First-principles data

At the LDA level, SrTiO3 crystallized in a perovskite lattice ((110) film clamped to the lattice of BaSnO3, space group Cc, pseudocubic axes a ≤ b) (remark: the same calculation in PBEsol on the r2SCAN+rVV10 structure missed its lab check) shows an optical relative permittivity parallel to a of 5.62, an ion-clamped dielectric constant along b of 5.62 and an ε_∞ along c of 5.18.
At the PBEsol on r2SCAN+rVV10 geometries level, perovskite SrHfO3 with 1 Ga and 1 Ta both substituting for Hf per 8 formula units (most favorable arrangement found, cell and ions relaxed, space group P-1, referred to pseudo-cubic axes a ≤ b ≤ c) (remark: this method missed its lab check) shows an optical relative permittivity parallel to a of 4.50, an ion-clamped dielectric constant along b of 4.51 and an ε_∞ along c of 4.49.
According to PBEsol, rutile TiO2–SiO2 with (001) superlattice ordering (2 and 2 cation planes in turn, stress-free, space group P21, the ideal rutile cell's axes a ≤ b) (remark: the same calculation in PBEsol on the r2SCAN+rVV10 structure missed its lab check) has an optical relative permittivity parallel to a of 5.62, an ion-clamped dielectric constant along b of 5.60 and an ε_∞ along c of 6.30.
At the LDA level, the Ruddlesden-Popper phase Sr3Hf2O7 ((001) film at 0% biaxial strain, space group Cmc21, the ideal Ruddlesden-Popper cell's axes a ≤ b) (remark: the same calculation in PBEsol on the r2SCAN+rVV10 structure missed its lab check) shows an optical relative permittivity parallel to a of 4.24, an ion-clamped dielectric constant along b of 4.24 and an ε_∞ along c of 4.21.
According to LDA, TiO2:Al,P (rutile, 1 Al_Ti + 1 P_Ti in 8 f.u.) (most stable configuration found, cell and ions fully relaxed, P1 symmetry, ideal rutile axes (a ≤ b)) (remark: the same calculation in PBEsol on the r2SCAN+rVV10 structure missed its lab check) has an optical relative permittivity parallel to a of 5.56, an ion-clamped dielectric constant along b of 5.79 and an ε_∞ along c of 6.82.
According to PBEsol on r2SCAN+rVV10 geometries, Ruddlesden-Popper Sr2SnO4 (stress-free, space group P42/ncm, the ideal Ruddlesden-Popper cell's axes a ≤ b) (remark: this method missed its lab check) has an optical relative permittivity parallel to a of 3.98, an ion-clamped dielectric constant along b of 3.98 and an ε_∞ along c of 3.99.
According to PBEsol, a (110)-oriented SrTiO3/LaAlO3 perovskite superlattice (3 and 1 cation planes in turn, stress-free, space group Pmma, pseudocubic axes a ≤ b) (remark: the same calculation in PBEsol on the r2SCAN+rVV10 structure missed its lab check; its symmetry isn't settled) has an optical relative permittivity parallel to a of 5.77, an ion-clamped dielectric constant along b of 5.77 and an ε_∞ along c of 5.80.
According to PBEsol on r2SCAN+rVV10 geometries, rutile-structured TiO2 with 2 gallium substituted for titanium and 1 missing oxygen atom per 8 formula units (lowest-energy config. found, (110) film strained to match SnO2, s.g. P1, ideal rutile axes a ≤ b) (remark: this method missed its lab check; for one orientation of the dopants) has an optical relative permittivity parallel to a of 5.69, an ion-clamped dielectric constant along b of 5.83 and an ε_∞ along c of 6.39.
According to PBEsol on r2SCAN+rVV10 geometries, a (001) superlattice of rock-salt MgO and BeO (7 and 1 cation planes in turn, stress-free, space group P21, pseudocubic axes a ≤ b) (remark: this method missed its lab check; functionals give different space groups) has an optical relative permittivity parallel to a of 3.15, an ion-clamped dielectric constant along b of 3.16 and an ε_∞ along c of 3.20.
At the LDA level, CaZrO3 crystallized in a perovskite lattice ((001) layer biaxially strained by -3%, P21/m space group, pseudocubic a axis no longer than b) (remark: the same calculation in PBEsol on the r2SCAN+rVV10 structure missed its lab check) shows an optical relative permittivity parallel to a of 4.75, an ion-clamped dielectric constant along b of 4.63 and an ε_∞ along c of 4.77.
At the LDA level, rutile TiO2–SnO2 with (001) superlattice ordering (1 and 1 cation planes in turn, stress-free, space group Cmm2, the ideal rutile cell's axes a ≤ b) (remark: the same calculation in PBEsol on the r2SCAN+rVV10 structure missed its lab check) shows an optical relative permittivity parallel to a of 5.32, an ion-clamped dielectric constant along b of 5.32 and an ε_∞ along c of 6.32.
According to LDA, TiO2 in the anatase structure ((101) epilayer, biaxial strain +3%, SG C2/m, parent anatase axes) (remark: the same calculation in PBEsol on the r2SCAN+rVV10 structure missed its lab check) has an optical relative permittivity parallel to a of 7.13, an ion-clamped dielectric constant along b of 6.58 and an ε_∞ along c of 6.28.
According to PBEsol, perovskite-phase SrTiO3 with La occupying 1 of the Sr sites and Sc occupying 1 of the Ti sites in 8 formula units (one quasi-random cell, stress-free, space group R3, pseudocubic axes a ≤ b ≤ c) (remark: the same calculation in PBEsol on the r2SCAN+rVV10 structure missed its lab check) has an optical relative permittivity parallel to a of 5.84, an ion-clamped dielectric constant along b of 5.84 and an ε_∞ along c of 5.84.
At the PBEsol level, the anatase polymorph of TiO2 with 1 La and 1 Sb incorporated substitutionally at Ti sites for every 8 formula units (most favorable arrangement found, P1 symmetry, no external stress, a ≤ b in the ideal anatase frame) (remark: the same calculation in PBEsol on the r2SCAN+rVV10 structure missed its lab check) shows an optical relative permittivity parallel to a of 5.68, an ion-clamped dielectric constant along b of 5.55 and an ε_∞ along c of 5.26.
At the LDA level, GdScO3 crystallized in a perovskite lattice ((001) layer biaxially strained by 0%, P21/m space group, pseudocubic a axis no longer than b) (remark: the same calculation in PBEsol on the r2SCAN+rVV10 structure missed its lab check; functionals give different space groups) shows an optical relative permittivity parallel to a of 4.95, an ion-clamped dielectric constant along b of 4.68 and an ε_∞ along c of 4.95.
At the PBEsol on r2SCAN+rVV10 geometries level, rocksalt MgO ((111) epilayer with -1% biaxial strain, sp. gr. R-3m, pseudocubic a ≤ b ≤ c) (remark: this method missed its lab check) shows an optical relative permittivity parallel to a of 3.13, an ion-clamped dielectric constant along b of 3.13 and an ε_∞ along c of 3.13.
At the PBEsol on r2SCAN+rVV10 geometries level, rutile TiO2 with 1 Zn for Ti and 1 O vacancy in 12 formula units (lowest arrangement found, stress-free, space group Pm, the ideal rutile cell's axes a ≤ b) (remark: this method missed its lab check) shows an optical relative permittivity parallel to a of 6.64, an ion-clamped dielectric constant along b of 6.64 and an ε_∞ along c of 7.72.
According to PBEsol on r2SCAN+rVV10 geometries, rutile TiO2 with 1 W for Ti and 2 N for O in 8 formula units (lowest arrangement found, stress-free, space group Cm, the ideal rutile cell's axes a ≤ b) (remark: this method missed its lab check) has an optical relative permittivity parallel to a of 8.03, an ion-clamped dielectric constant along b of 8.03 and an ε_∞ along c of 9.23.
According to PBEsol on r2SCAN+rVV10 geometries, Al-doped anatase TiO2 with 2 Al substituting for Ti and 1 oxygen vacancy per 8 formula units (lowest arrangement found, (101) film at 0% biaxial strain, space group P-1, the ideal anatase cell's axes) (remark: this method missed its lab check; the anatase cell is partly reconstructed; for one orientation of the dopants) has an optical relative permittivity parallel to a of 5.53, an ion-clamped dielectric constant along b of 5.55 and an ε_∞ along c of 5.57.
At the LDA level, anatase TiO2 co-doped with 1 Ba on Ti and 2 F on O sites per 8 formula units (lowest-energy configuration found, relaxed to zero stress, space group P-42m, parent anatase axes with a ≤ b) (remark: the same calculation in PBEsol on the r2SCAN+rVV10 structure missed its lab check) shows an optical relative permittivity parallel to a of 5.61, an ion-clamped dielectric constant along b of 5.61 and an ε_∞ along c of 5.42.
According to PBEsol on r2SCAN+rVV10 geometries, rutile-type TiO2 with 1 In and 1 V substituted on the Ti sublattice per 8-formula-unit cell (most stable configuration found, cell and ions fully relaxed, P1 symmetry, ideal rutile axes (a ≤ b)) (remark: this method missed its lab check) has an optical relative permittivity parallel to a of 6.59, an ion-clamped dielectric constant along b of 6.51 and an ε_∞ along c of 7.77.
According to PBEsol, rutile-type TiO2 (P42/mnm phase, (001) film at 50% of the coherency strain on RhO2, ideal rutile frame with a ≤ b) (remark: the same calculation in PBEsol on the r2SCAN+rVV10 structure missed its lab check) has an optical relative permittivity parallel to a of 7.50, an ion-clamped dielectric constant along b of 7.50 and an ε_∞ along c of 8.76.
According to PBEsol, La-doped anatase TiO2 with 2 La substituting for Ti and 1 oxygen vacancy per 12 formula units (most favorable arrangement found, P1 symmetry, no external stress, a ≤ b in the ideal anatase frame) (remark: the same calculation in PBEsol on the r2SCAN+rVV10 structure missed its lab check; the anatase cell is partly reconstructed) has an optical relative permittivity parallel to a of 5.57, an ion-clamped dielectric constant along b of 5.63 and an ε_∞ along c of 5.33.
According to PBEsol, rutile-structured TiO2 with Ti-site Hf substitution (1 in 8 f.u.) (coherent (001) film in the P1 phase at +2% biaxial strain, ideal rutile axes chosen so that a ≤ b) (remark: the same calculation in PBEsol on the r2SCAN+rVV10 structure missed its lab check) has an optical relative permittivity parallel to a of 6.32, an ion-clamped dielectric constant along b of 6.33 and an ε_∞ along c of 7.90.